* tetragonal Ti-In compound Ti$_{2}$In$_{5}$ (No. 127): DFT (r2SCAN) mean Ti Bader volume 13.3 Å³, mean In Bader volume 24.9 Å³
* La2IrPd3Sn4 (P-4m2): DFT (r2SCAN) mean La Bader volume 23.2 Å³, mean Ir Bader volume 25.1 Å³, mean Pd Bader volume 22.4 Å³, mean Sn Bader volume 21.7 Å³
* monoclinic WSi$_{2}$O$_{6}$ (No. 15): r2SCAN+U mean W Bader volume 11.5 Å³, mean Si Bader volume 2.7 Å³, mean O Bader volume 15.5 Å³
* tetragonal LaRu$_{2}$P$_{2}$ (lanthanum ruthenium phosphide) (No. 139): DFT (r2SCAN) mean La Bader volume 21.5 Å³, mean Ru Bader volume 16.3 Å³, mean P Bader volume 17.4 Å³
* Y3Rh2Ga (P4/mmm): DFT (r2SCAN) mean Y Bader volume 15.3 Å³, mean Rh Bader volume 26.4 Å³, mean Ga Bader volume 26.6 Å³
* tetragonal Y$_{5}$Bi$_{4}$As (yttrium bismuth arsenide) (No. 139): r2SCAN+rVV10 mean Y Bader volume 17.1 Å³, mean Bi Bader volume 43.6 Å³, mean As Bader volume 38.3 Å³
* YPd4Ag (F-43m): DFT (r2SCAN) mean Y Bader volume 14.7 Å³, mean Pd Bader volume 17.7 Å³, mean Ag Bader volume 19.3 Å³
* Ba6Rh2Au (P-31m): DFT (r2SCAN) mean Ba Bader volume 41.8 Å³, mean Rh Bader volume 43.0 Å³, mean Au Bader volume 52.4 Å³
* rhombohedral Cs$_{3}$Y$_{3}$PuSe$_{8}$ (cesium yttrium plutonium selenide) (No. 166): r2SCAN+rVV10 mean Cs Bader volume 37.9 Å³, mean Y Bader volume 15.3 Å³, mean Pu Bader volume 20.2 Å³, mean Se Bader volume 38.5 Å³
* YCdIn (P63mc): DFT (r2SCAN) mean Y Bader volume 18.2 Å³, mean Cd Bader volume 26.9 Å³, mean In Bader volume 30.1 Å³
* rhombohedral Ca-Ag-Zn compound Ca$_{4}$AgZn$_{3}$ (No. 166): DFT (r2SCAN) mean Ca Bader volume 15.3 Å³, mean Ag Bader volume 35.7 Å³, mean Zn Bader volume 33.1 Å³
* Sr5Si2I2 (Cmce): r2SCAN+rVV10 mean Sr Bader volume 22.7 Å³, mean Si Bader volume 48.6 Å³, mean I Bader volume 57.6 Å³
* monoclinic ordered Ca$_{3}$Mg$_{1.5}$Zn$_{0.5}$ (No. 11): DFT (r2SCAN) mean Ca Bader volume 19.7 Å³, mean Mg Bader volume 51.0 Å³, mean Zn Bader volume 50.4 Å³
* monoclinic LaGaGe (lanthanum gallium germanide) (No. 9): DFT (r2SCAN) mean La Bader volume 23.6 Å³, mean Ga Bader volume 21.2 Å³, mean Ge Bader volume 25.4 Å³
* SrPd2Sn2 (I4/mmm): DFT (r2SCAN) mean Sr Bader volume 20.2 Å³, mean Pd Bader volume 23.8 Å³, mean Sn Bader volume 25.8 Å³
* monoclinic BiCd$_{4}$O(BO$_{3}$)$_{3}$ (No. 8): DFT (r2SCAN) mean Bi Bader volume 17.6 Å³, mean Cd Bader volume 14.4 Å³, mean B Bader volume 1.6 Å³, mean O Bader volume 14.0 Å³